Calculations on Ag2Ga2SeS3 [C2] with r²SCAN+rVV10 yield a density ρ of 5.01 g/cm^3, an energy relative to competing phases of 3 meV/atom and a cohesive energy of 3.63 eV atom⁻¹.

With r2SCAN, we obtain for Sc5SeS4 [R-3m] a density ρ of 3.94 g/cm^3, an energy relative to competing phases of 33 meV/atom, a cohesive energy of 5.50 eV atom⁻¹ and a DOS at EF of 0.59 per eV per atom.